{"formula": "PtSnTe", "sg": "Pca21, orthorhombic", "case": "(100)-oriented surface, 9.7 Å thick film", "xc": "r2SCAN+SOC", "remark": "doubtful: it includes the strain energy of another functional's geometry", "surface energy [J/m2]": 0.83}
{"formula": "Cu2Al2TeSeS2", "sg": "P1, triclinic", "xc": "PET-MAD-S 1.6+D3(BJ) (machine-learned potential)", "formation energy [eV/atom]": -0.76}
{"formula": "Ag4SnSe5", "case": "thin (001)-oriented layer, roughly 8 angstroms thick", "xc": "HSE06", "work function [eV]": 5.07}
{"formula": "Fe5Co6Si", "sg": "Immm, orthorhombic", "xc": "PBEsol", "bulk modulus [GPa]": 216}
{"formula": "Bi2STeI2", "case": "two-dimensional crystal", "xc": "vdW-DF-cx", "remark": "doubtful", "ionization energy [eV]": 6.24}
{"formula": "CaMgGe", "sg": "Pnma, orthorhombic", "case": "(001)-oriented surface, 12.4 Å thick film", "xc": "PBEsol", "ionization energy [eV]": 2.63}
{"formula": "InAl3As2P2", "sg": "Pmm2, orthorhombic", "xc": "r2SCAN", "volume [Å³/atom]": 22.8}
{"formula": "NbPtCu4", "sg": "F-43m, cubic", "xc": "PBEsol", "volume [Å³/atom]": 12.7}
{"formula": "LiAs", "sg": "P21/c", "case": "(100) surface, 10.2 Å film", "xc": "LDA", "ionization energy [eV]": 3.87}
{"formula": "CeNi4B", "sg": "P6/mmm", "xc": "MS0", "remark": "doubtful: the result may have an error that comes from the set-up or the analysis", "density of states within about 0.4 eV of the Fermi level [states/eV per atom]": 0.992}
{"formula": "V2Ru5Ir", "sg": "Amm2", "case": "neutral Ru-on-V antisite (site 2 of 2), 32-atom cell", "xc": "LDA", "density of states within about 0.4 eV of the Fermi level [states/eV per atom]": 1.072}
{"formula": "SrCaAg", "sg": "I4mm, tetragonal", "case": "neutral strontium vacancy defect, 27-atom supercell, referenced to the pure elements", "xc": "PBEsol", "formation energy [eV]": 1.13}
{"formula": "Cd6ZnS7", "sg": "I-4m2, tetragonal", "case": "neutral zinc antisite on the cadmium site (site 1 of 3), 28-site supercell", "xc": "HSE06", "theoretical widest gap near the Fermi level [eV]": 2.187, "theoretical gap between filled and empty levels [eV]": 2.187}
{"formula": "MgTi2C", "sg": "R3m, rhombohedral", "case": "phosphorus substitutional on carbon, 1 in every 7 substituted", "xc": "AM05", "density of states within about 0.4 eV of the Fermi level [states/eV per atom]": 0.763}
{"formula": "TiN", "xc": "LAK", "density of states within about 0.4 eV of the Fermi level [states/eV per atom]": 0.412}
{"formula": "Sc6InAlN8", "sg": "Cm, monoclinic", "case": "neutral scandium vacancy defect (site 5 of 6), 32-atom supercell, referenced to the pure elements", "xc": "rev-vdW-DF2", "remark": "doubtful: it includes the strain energy of another functional's geometry", "formation energy [eV]": 9.41}